When trigonal GaGeO3 (P-31m, #162) is calculated with evGW0, the calculated E_gap is 5.02 eV.